Simulation summary

formula, symmetry, case, theory, remark, result
"amorphous mixed oxide of indium, gallium and zinc in the atomic proportions 2:3:1", -, "O atom (neighbours In at 2.08 Å (which has 5 O), Ga at 2.11 Å (5 O), In at 2.14 Å (5 O), Zn at 2.14 Å (4 O); 2.79 Å from the defect) at an O vacancy (charge +2; the missing O was bonded to 1 In, 1 Ga and 1 Zn; nearest metals Zn at 2.3 Å, In at 2.4 Å, Ga at 2.6 Å, In at 3.0 Å and In at 3.2 Å), 1 eV broadening, energy scale calibrated to ZnO's measured peak", r2SCAN with half a core hole, not checked against measurements; a learned potential made the glass; includes a lasting rearrangement of the glass, maximum cross-section σ_max of the 1st of 2 O K-edge absorption peaks 0.83 Mb; cross section at the 2nd of 2 maxima in the O K-edge NEXAFS 1.15 Mb
amorphous gallium zinc oxide with an atomic Ga:Zn ratio of 1:5, -, "O atom (neighbours Ga at 1.84 Å (which has 4 O), Ga at 1.88 Å (4 O), Ga at 1.97 Å (3 O); 3.52 Å from the defect) at an O vacancy (charge 0; the missing O was bonded to 1 Ga and 3 Zn; nearest metals Ga at 1.6 Å, Zn at 1.7 Å, Zn at 2.6 Å, Zn at 2.8 Å and Ga at 3.2 Å)", DFT (r2SCAN), such values missed their lab check; a learned potential made the glass, NQCC C_Q for ¹⁷O 4.64 MHz; quadrupolar asymmetry 0.32
V_O near the a-SiO2/β-Ga2O3(-201) interface, -, "1.2 Å into the β-Ga2O3 from interface 2, at a site bonded to 3 Ga + 1 Si", TASK, one site in one model; a metastable level in HSE06; the same calculation in HSE06 missed its lab check, (+1/0) defect level above EV of β-Ga2O3 2.42 eV
one Cu atom coadsorbed with 0.25 monolayer of N on Pt(111), -, -, r2SCAN+rVV10, this method missed its lab check on metal adatoms; the program warned about an electronic state; the added element's arrangement is assumed, "adatom adsorption energy E_ads (gas-phase atom as zero, negative if bound) -3.356 eV"
Pd2Al3, #164, "free-standing [10-10] nanowire (d = 1.03 nm), 38 atoms per repeat, as Al22Pd16", DFT (r2SCAN), -, fraction of bulk bonds broken in the ideal cut (bond cutoff 3.08 Å) 23 %; fraction of atoms with CN < CN_bulk in the ideal bulk-truncated structure 74 %
gas-phase reaction Ru(C2H5)Cp(CO)2 + SiH3NHSiH3 → Ru(N(SiH3)2)Cp(CO)2 + C2H6, -, second reactant: a molecular model of an imide bridge; surface modeled: silicon nitride, PW6B95-D3(BJ) on a saddle from the learned potential OrbMol-v2, not checked against measurements; DFT didn't confirm this saddle, electronic energy of the transition structure in step 2 of the 2-step singlet mechanism referenced to the isolated reactants 178.6 kJ/mol
ZrAl, #63, vacancy–N defect pair (V_Zr–N_i), DFT (PBEsol), "not checked against measurements; only metastable, as the same atoms are lower as a pair", "formation energy relative to the most stable N site in the extreme Zr-rich limit, where a native defect has zero formation energy 3.82 eV; formation energy relative to the most stable N site in the extreme Al-rich limit, where a native defect has zero formation energy 2.68 eV; formation energy above that of the most favorable N site, for chemical potentials at the middle of their allowed range 3.25 eV"
reaction Al(CH3)3* → Al(CH3)2* + CH3* on Al/Rh-terminated RhAl(110) precovered with 3.0 PF3 per nm², -, 1.01 nm² cell, harmonic transition-state theory on RPBE//rev-vdW-DF2, "a bond is so stretched that an adsorbate may be little more than its pieces; an adsorbed state may be short-lived; the reactant is unbound in this method, so this means little", "200 °C forward rate constant, log10(k/s⁻¹) 12.3; 300 °C forward rate constant, log10(k/s⁻¹) 12.4; 400 °C forward rate constant, log10(k/s⁻¹) 12.4"
a Si dangling bond (backed by three N) near the interface of Si3N4 on the polar faces of Al0.25Ga0.75N, -, "1.0 Å into the amorphous Si3N4 from interface 2, the N face, (000-1), of Al0.25Ga0.75N against Si3N4, total charge 0, reaction: Si-H + H′2 → Si-H′ + HH′", RPBE, one path at one site in one model; not checked against measurements, initial-state energy relative to the isolated neutral passivated site and gas-phase H2 1.22 eV; transition-state energy relative to the isolated neutral passivated site and gas-phase H2 2.84 eV; product-state energy referenced to the isolated neutral passivated defect and gaseous H2 0.51 eV
Cl diffusion along the Cu(111)/Ru(0001) coincidence interface, -, "matched at 13:12 surface cells, rotated by 16.1°, Ru strained by -2.7% and -2.7%", DFT (r2SCAN), this method missed its lab check; an idealized interface, "Arrhenius activation energy for diffusion along [-101], including any point-defect formation term 1.56 eV; Arrhenius activation energy for diffusion along [1-21], including any point-defect formation term 1.56 eV; activation energy in the easiest direction minus the bulk value 0.11 eV; lowest grain-boundary diffusion activation energy relative to bulk, including the segregation energy -0.41 eV"
aqueous reaction of the OH⁻ ion with Sc(OH)2(H2O)–OSi(OH)3 (a molecular model of scandium silicate) to cleave the Sc–O linkage, -, "3 further explicit waters, etchant at 1 mol/L, hydrolysis", ωB97M-V/SMD//B3LYP-D4, "this method missed its lab check; the change with temperature is unreliable; the metal has fewer neighbors than in many solids, so may react far more easily than its film; the metal may hold too few waters; ωB97M-V's barriers on metals are below measured ones; forms with a further bridge, which can be much lower, were left out", Δ‡G at 80 °C (greatest increase from the reactants or any preceding local minimum) 44.1 kJ/mol; log10(k_Eyring/s⁻¹) per bond at 80 °C with 1 mol/L etchant 6.3
RuTi, #221, "F bound to the Ti vacancy, F next to 1 Ru and 4 Ti, one Ru atom moved from its own site to a site of Ti, including the vacancy's formation, F taken from HF with release of H2, removed Ti referred to the pure element", DFT (r2SCAN), not checked against measurements, energy of solution ΔE_sol (ZPE not included) 5.05 eV; dissolution energy including zero-point vibrational energy 4.99 eV
"surface reaction SiF2CH3* → CH3* + SiF2* on C54 TiSi2(131) (Si/Ti termination, a < b < c setting)", -, -, RPBE//rev-vdW-DF2, not checked against measurements, ΔE of reaction with adsorbates at infinite separation 0.28 eV
"amorphous mixed oxide of indium, gallium and zinc in the atomic proportions 4:1:1", -, "Zn atom (bonded to 4 O; to 5 O without the defect; 2.51 Å from the defect) at an O vacancy (charge +2; the missing O was bonded to 3 In and 2 Zn; nearest metals In at 2.3 Å, Zn at 2.5 Å, In at 2.5 Å, Zn at 2.5 Å and In at 2.6 Å)", DFT (r2SCAN), "not checked against measurements; a learned potential made the glass; includes a lasting rearrangement of the glass; without the cell's charged background, about 0.2 eV higher per unit of positive charge; with the core hole its sign may differ", initial-state chemical shift of the Zn 1s binding energy from its mean in the defect-free film 0.17 eV; initial-state ΔBE(Zn 1s) vs. the same atom without the defect 0.32 eV
gaseous TiOBr, -, name: bromooxotitanium, G0W0@ωB97X-D3(BJ)//ωB97X-D3(BJ), not checked against measurements, "EB of occupied level 1 (numbered from the HOMO, degenerate levels grouped) 8.6 eV; EB of occupied level 2 (numbered from the HOMO, degenerate levels grouped) 10.4 eV; EB of occupied level 3 (numbered from the HOMO, degenerate levels grouped) 10.4 eV; EB of occupied level 4 (numbered from the HOMO, degenerate levels grouped) 10.5 eV; EB of occupied level 5 (numbered from the HOMO, degenerate levels grouped) 11.0 eV; EB of occupied level 6 (numbered from the HOMO, degenerate levels grouped) 11.1 eV"
"step SiH3N(CH3)2* → N(CH3)2* + SiH3* on the (111) surface of NiSi, Ni/Si-terminated, precovered with 0.6 iPr-dad per nm²", -, "1.54 nm² cell, iPr-dad: 1,4-diisopropyl-1,4-diazabutadiene", harmonic transition-state theory on RPBE//rev-vdW-DF2, "an adsorbed state may be short-lived; may be too fast, as any rise to the separated fragments isn't counted", "200 °C forward rate constant, log10(k/s⁻¹) 13.0; 300 °C forward rate constant, log10(k/s⁻¹) 13.0; 400 °C forward rate constant, log10(k/s⁻¹) 13.0"
TiAl, P4/mmm, "Cl trapped at a vacancy of Ti, Cl next to 4 Ti and 4 Al, one Al atom moved from its own site to a site of Ti", DFT (r2SCAN), "run without spin, though r2SCAN would give the crystal moments", lowest of the three local vibrational mode energies of Cl (host atoms fixed) 28 meV; ħω_2 of Cl in the frozen host (ω1 ≤ ω2 ≤ ω3) 28 meV; ħω_max of the three Cl modes (fixed host) 29 meV
hydroxylated (-111) surface of monoclinic HfO2 with 2.3 terminal OH/nm² and 2.3 bridging OH/nm², -, "band of the Hf-F stretch of F bonded to Hf and Mo (one mode per cell) at the reacting site after the step O-MoF5* + H2O → O-MoF4(OH)* + HF (earlier: MoF6 binds at O-H and loses F as HF), 1.3 nm² cell", r2SCAN+rVV10, "such values missed their lab check in r2SCAN+rVV10; other bonds also changed, which the equation doesn't show; the product may have lower forms; less sure, as it couples to atoms that were held", harmonic wavenumber 443 cm^-1; harmonic frequency with H replaced by D 443 cm^-1
a free-standing (111) film of 6 cation layers cut from polar orthorhombic (Pca21) HfO2, -, "polar axis c, with 1 × (OH⁻ added on the positive face and H⁺ added on the negative face), doped with 2 La for Hf and 1 O vacancy per 45 Å² cell, dopants in the outermost cation layer at the polarization's negative face", one-shot HSE06 on r2SCAN+rVV10 orbitals and geometries, not checked against measurements; includes a lasting rearrangement of the host; sensitive to the arrangement of H; the k-mesh can miss a band edge, IE (positive polar face) 7.28 eV; IP (P⁻ surface) 6.05 eV; E_vac − E_CBM at the positive polar face 2.06 eV; E_vac − E_CBM at the negative polar face 0.84 eV; calculated band-gap energy (counting any surface states) 5.22 eV
six-coordinated surface site of GaF3(01-12), -, "ligand transfer F* + TiCl4 → Cl* + TiFCl3, which hands Cl to a top Ga atom (originally bonded to 6 F), 2.01 nm² cell", rev-vdW-DF2//r2SCAN+rVV10, r2SCAN+rVV10 missed its lab check on barriers; a higher saddle may lie on the way; the saddle covers only part of the step; the saddle may be that of another motion, barrier height measured from the adsorbed state 0.72 eV; ETS relative to the separated reactants -0.50 eV; backward barrier from the adsorbed product state 0.21 eV
beta-gallium sesquioxide, -, "Fe–C defect pair (Fe_Ga–C_O), charge +1, spin 2, on the Ga site with 6 O at a mean 2.00 Å and the O site with 3 Ga at a mean 1.87 Å, about Cs symmetry, nucleus: O with 3 Ga at 1.87 to 2.09 Å and 1 Fe at 2.01 Å, 2.01 Å from the atom with the most spin", hybrid DFT (HSE06), may be spin-contaminated, ¹⁷O principal hyperfine coupling constant (smallest in magnitude) -8.11 MHz; principal component of A(¹⁷O) with the second-largest magnitude -8.74 MHz; largest-magnitude principal value of the ¹⁷O hyperfine tensor -19.2 MHz; core contribution to the ¹⁷O Fermi contact term 3.03 MHz
"thermal ALD of W on W(110) from WCl5, then chd", -, "doses: 10 Pa for 2 s then 100 Pa for 10 s, with 5 s purges, chd: 1,3-cyclohexadiene", a mean-field microkinetic model on r2SCAN+rVV10//rev-vdW-DF2 (worse than guessing on published processes), "this model missed its lab check; no growth of W, with solid WCl3 favoured; that may be false, as this functional puts deposition too far uphill", net W GPC at 200 °C 0.00 atoms/nm²
Si dangling bond with two Si and one O back bonds near the interface of Si(001) with a Hf0.5Zr0.5O2/SiO2 stack, -, "0.6 Å into the Si from interface 1, the upper (001) face of Si against SiO2, total charge 0, reaction: Si• + H2 → Si-H + H", r2SCAN+rVV10, one path at one site in one model; the same calculation in HSE06 missed its lab check, energy of the separated products relative to the separated reactants 1.09 eV
*SiFCH3 decomposition to *CH3 + *SiF over the Si-terminated (021) facet of ZrSi2 (lattice constants c < a < b), -, -, harmonic transition-state theory on optB88-vdW//rev-vdW-DF2, the same calculation in rev-vdW-DF2 missed its lab check on barriers, "200 °C forward rate constant, log10(k/s⁻¹) -2.4; 300 °C forward rate constant, log10(k/s⁻¹) 0.1; 400 °C forward rate constant, log10(k/s⁻¹) 1.9; log10 kb (s⁻¹ per site, unit coverages) at 300 °C -3.3"
amorphous In-Ga oxide (In:Ga = 2:1), -, "O atom (bonded to 4 In at 2.08 to 2.47 Å), defect-free, quenched sample 8", LAK on r2SCAN geometries, such values missed their lab check; a learned potential made the glass, NQCC C_Q for ¹⁷O -1.54 MHz
amorphous In-Ga-Zn oxide (In:Ga:Zn = 4:2:3), -, "O atom (bonded to 3 In; 2.94 Å from the defect) at an O vacancy with one H 3.4 Å away (charge -1; as H on metal; the missing O was bonded to 1 In, 1 Ga and 2 Zn; the metals nearest to the vacant site are In at 1.4 Å, In at 2.1 Å, In at 2.1 Å, Zn at 3.0 Å and Ga at 3.4 Å)", LAK on r2SCAN geometries, "such values missed their lab check; a learned potential made the glass; metals trap two of the electrons, and in HSE06 such forms are almost never as stable as charge +1", NQCC C_Q for ¹⁷O 4.06 MHz
"initially clean monoclinic WO3(001) with 5.5 × 10¹⁴ O atoms per cm² replaced, each by 2 Cl atoms", -, "reaction O(surface) + Cl2(g) → 2 Cl(surface) + 1/2 O2(g), 1.08 nm² cell", r2SCAN+rVV10, "not checked against measurements; a rebuilt layer, which a real surface needn't reach", mean ΔE_rxn from zero up to this coverage 0.42 eV
zincite (zinc monoxide), -, "H–N defect pair (H_i–N_O), net spin 1 μB at charge +3 and 0 μB at charge +2", HISS + one-dimensional multiphonon theory with HSE06 coupling, "one charge is never the lowest (negative U); the pair isn't bound at some charges; the repulsion is overstated; such values missed their lab check badly, and real capture can be far faster", direct MPE hole capture cross section at 300 K (initial charge +2) 4.7e-21 cm²
"amorphous mixed oxide of indium, gallium and zinc in the atomic proportions 1:3:2", -, hydroxyl's H at interstitial H (charge +1), HSE06 on r2SCAN geometries, "such values missed their lab check, which had only other elements; a learned potential made the glass; some sites include a lasting rearrangement of the glass", "magnitude of the ²H NQCC C_Q, 35-site average 0.243 MHz; lowest absolute value of C_Q(²H) across 35 sites 0.163 MHz; ²H C_Q magnitude (max. of 35 sites) 0.300 MHz; spread (1 s.d.) in the absolute value of the nuclear quadrupole coupling constant C_Q of ²H among 35 sites 0.041 MHz; mean abs(C_Q) of ²H over 3 sites where the attached O is coordinated by 2 Ga 0.226 MHz; ²H quadrupole coupling e²qQ/h (C_Q), average magnitude over the 5 sites with the H-bearing O bonded to 1 Ga and 1 Zn 0.258 MHz"
metallic silver, #225, "N–vacancy complex, N next to 5 Ag", RPBE on rescaled r2SCAN geometries, not checked against measurements; a site further from the vacancy may bind it more, "binding energy Eb between the vacancy and the N interstitial (zero-point vibrations omitted, positive if binding is favourable) 0.08 eV; zero-point-corrected vacancy binding energy E_bind of interstitial N (ZPE from r2SCAN, positive when binding is favorable) 0.08 eV"
Ga dangling bond with two As and one O back-bond near the Al2O3/Ga-terminated GaAs(001) interface, -, "0.8 Å into the GaAs from interface 1, the upper cation-terminated (001) face of GaAs against Al2O3, total charge 0, reaction: among the atoms of Ga-H + H′2, a step that breaks Al-H and H-H and forms Ga-H and H-H", r2SCAN+rVV10, "one path at one site in one model; the start was held apart, and is no minimum; not checked against measurements", total-energy change from initial to final state -1.02 eV
reaction Ti(N(CH3)2)3Cp(g) + 1/2 Si2Cl6(g) → TiSi(s) + 4 C2H4(g) + 3 HCN(g) + 1/2 H2(g) + 3 HCl(g), -, -, optB88-vdW//rev-vdW-DF2, "this method missed its lab check, putting depositions too far uphill", reaction energy from total electronic energies 10.37 eV; reaction free energy at 200 °C with each gas at 1 bar 2.92 eV; reaction free energy at 300 °C with each gas at 1 bar 1.56 eV; reaction free energy at 400 °C with each gas at 1 bar 0.21 eV